Computed values

formula  system  theory  remark  base-10 logarithm of the reaction rate in s⁻¹ per unoccupied site, starting from the gaseous reactant at 1 Torr and 250 °C  base-10 logarithm of the reaction rate in s⁻¹ per unoccupied site, starting from the gaseous reactant at 1 Torr and 600 °C  base-10 logarithm of the first-order rate constant in s⁻¹ for reaction of the adsorbed reactant at 25 °C  base-10 logarithm of the first-order rate constant in s⁻¹ for reaction of the adsorbed reactant at 250 °C  base-10 logarithm of the first-order rate constant in s⁻¹ for reaction of the adsorbed reactant at 600 °C
OH-functionalized amorphous SiO2 at 4.1 OH/nm²  etch step (*O)SiF3 + NH3(g) → *OH + SiF3(NH2)(g) (NH3 breaking the last Si-O back bond; once the site has reacted with 2 HF), scission of the 1.60 Å bond at the Si with starting bonds Si-F 1.56, 1.57, 1.57 Å and Si-O 1.60 Å, in-plane cell area 1.45 nm²  transition-state theory on rev-vdW-DF2//r2SCAN+rVV10  r2SCAN+rVV10 missed its lab check on barriers; a higher saddle may lie on the way; one patch of a glass that a learned potential made; one site of one small amorphous model; the surface is metastable, as it has a lower form  -5.2  -2.5  -12.3  -1.3  4.5